{"compound": "o-phase Hf0.5Zr0.5O2 with W(001) top and bottom electrodes and 6.0 added O per nm²", "system": "Zr atom (bonded to 6 O at 2.03 to 2.24 Å; 3.5 Å from the defect's centre; 3.2 Å into the orthorhombic Hf0.5Zr0.5O2 from the electrode's outer plane that the polarization points towards) at N on O's site (in the electrode's outer plane that the polarization points towards) in a stack", "method": "PBEsol ΔSCF on r2SCAN geometries", "remark": "atoms' shifts narrowly missed their lab check; one small model of the interface; the stack has a lower, rebuilt form; includes a wider rearrangement of the stack; atoms move off their sites; a final state screened by an electron from the metal, up to 1 eV under the poorly screened one; the oxide's binding energies are probably too high", "Zr 3d binding-energy shift from gaseous ZrF4 (Fermi-level reference for the solid, vacuum-level reference for the gas) [eV]": -9.24}